Computed values

Formula & Space group & System & Method & Remark & Result & experiment \\
\hline
NaInGeSe4 & I-4 & - & r2SCAN+rVV10 & - & formation energy -0.70 eV per atom & - \\
hexagonal yttrium hafnium nitride (Y$_2$HfN$_3$) & P6$_3$/mmc & - & r2SCAN & the magnetic order is undecided & largest atomic moment 0.11 μB; magnetisation 0.06 T; size of the spin polarisation at Fermi level 6 % & - \\
orthorhombic cadmium beryllium telluride (CdBeTe$_2$) & Pca2$_1$ & (320)-oriented surface & r2SCAN+rVV10 & - & surface energy 0.43 J/m² & - \\
triclinic GdLu$_6$AlMo$_{12}$O$_{48}$ & P1 & - & HSE06 & - & theoretical band gap 5.34 eV & - \\
spinel LiTi2O4 & Fd-3m & - & r2SCAN, for its lowest face & - & surface energy 1.12 J/m²; work function 2.58 eV & - \\
LuB2C2 & P4/mbm & rich: C & r2SCAN & - & surface energy of the lowest termination of the easiest face where C is richest 1.15 J/m²; work function of the lowest termination of the easiest face where C is richest 5.51 eV & - \\
monoclinic magnesium manganese gold telluride (MgMn$_3$Au$_2$Te$_{12}$) & P2$_1$ & - & r2SCAN & - & formation energy -0.29 eV per atom & - \\
Ca5Ag4Mg5F24 & P21/c & - & r2SCAN & - & bulk modulus 79 GPa & - \\
CrVO4-type indium phosphate & Cmcm & - & the study of doping limits (r2SCAN+rVV10, against HSE06's band edges) & - & p-type doping limit above the valence-band top 0.66 eV; n-type doping limit below the conduction-band bottom -0.56 eV & - \\
orthorhombic niobium iron antimonide & Pnma & - & r2SCAN & - & formation energy 0.01 eV per atom & - \\
hexagonal CeNi$_3$ intermetallic & P6$_3$/mmc & (10$\bar{1}$1)-oriented surface, NM calculation & r2SCAN+rVV10 & - & work function 3.89 eV & - \\
tetragonal calcium titanium tin oxide (CaTi$_4$Sn$_3$O$_{12}$) & I4mm & - & r2SCAN & - & theoretical band gap 1.26 eV & - \\
tetragonal Fe$_2$MnSn intermetallic & P4/mmm & - & r2SCAN & - & volume 14.5 Å³ per atom & - \\
hexagonal rubidium yttrium oxide (RbYO$_2$) & P6$_3$/mmc & - & r2SCAN+rVV10 & - & formation energy -3.02 eV per atom & - \\
BaHfZrOs3PtAl2 & Pmmn & - & PBEsol & - & volume 19.1 Å³ per atom & - \\
Zr6SiBr8Cl4 & P-1 & (010) surface & r2SCAN & - & surface energy 0.10 J/m² & - \\
tetragonal Ba$_2$(PO$_4$)I & I4/mcm & - & G₀W₀@r2SCAN & - & theoretical band gap by G0W0 5.67 eV & - \\
TlMoO3 & Pm-3m & - & r2SCAN+rVV10 & - & shear modulus 112 GPa; Young's modulus 286 GPa & - \\
rhombohedral Hg$_{26}$SiCS$_{26}$ & R3m & - & HSEsol & - & density 7.68 g/cm³; energy above competing phases 66 meV/atom & - \\
AgCuReCl6 & P21 & - & r2SCAN+rVV10 & - & density 4.68 g/cm³; energy above competing phases 30 meV/atom; cohesive energy 3.37 eV/atom & - \\
NaTl2Cd(PO4)3 & C2/c & - & r2SCAN+rVV10 & - & bulk modulus 75 GPa & - \\
rhombohedral lithium thorium bismuth telluride (Li$_4$ThBi$_2$Te) & R$\bar{3}$m & - & r2SCAN+rVV10 & - & net magnetic moment 0.00 μB per atom & - \\
tetragonal tin telluride (Sn$_7$Te$_8$) & P4/mmm & (210)-oriented surface & r2SCAN+rVV10 & - & surface energy 0.38 J/m² & - \\
KSc4Zr4Nb2C9F2 & R-3m & - & r2SCAN+rVV10 & - & formation energy -1.22 eV per atom & - \\
monoclinic LiMg$_2$Zn$_3$Be$_3$ScSe$_{10}$ & Pm & - & r2SCAN & - & net magnetic moment 0.00 μB per atom & - \\
NbMnCo & Imma & (121) surface & r2SCAN & - & surface energy 2.43 J/m² & - \\
hexagonal zirconium manganese tin silicide (Zr$_3$Mn$_3$Sn$_2$Si) & P$\bar{6}$2m & elements: metals & r2SCAN & - & energy of the cheapest swap of two unlike atoms 0.22 eV & - \\
Cu2ZnSnSeS3 & P1 & - & r2SCAN & - & bulk modulus 74 GPa & - \\
triclinic lead mercury zirconium oxide (Pb$_{16}$HgZr$_{15}$O$_{48}$) & P1 & - & HSE06 & - & theoretical band gap 1.43 eV & - \\
trigonal scandium aluminum telluride (ScAl$_3$Te$_6$) & P$\bar{3}$1c & Br$_\text{Te}$ center & the study of a defect in HSE06 (with r2SCAN+rVV10's lattice and size correction) & - & Br's donor level below the conduction-band bottom, by HSE06 0.41 eV; defect's acceptor level by HSE06, above the valence-band top 1.93 eV; defect's deepest level by HSE06, from the nearer band edge 0.41 eV & - \\
orthorhombic BaMg$_2$Pt intermetallic & Cmcm & - & r2SCAN+rVV10 & - & shear modulus 22 GPa; Young's modulus 55 GPa & - \\
monoclinic titanium dioxide & C2/m & - & r2SCAN & - & theoretical band gap 2.83 eV & TiO2 (phase not stated): band gap = 3.2 eV \\